GaAlS$_{2}$Se in #8, neutral V$_{Al}$ center, 30 atoms per supercell
functional: r2SCAN+D3(BJ)-ATM
calculated largest energy gap near the Fermi level: 0.999 eV
calculated occupied-unoccupied gap: 0.000 eV